DFT results

| Crystal | Space group | Theory | Bulk modulus B [GPa] |
|---|---|---|---|
| Ca3SnSe4 | Pm-3m | DFT (PBEsol) | 52 |
| Au2Ag2In3Sn5 | Fmm2 | DFT (PBEsol) | 70 |
| LaCuZn2 | R3m | MACE-MPA-0 (machine-learned potential) | 59 |
| Sn4PbSe5 | I4/m | PET-OMAD-S (machine-learned potential) | 50 |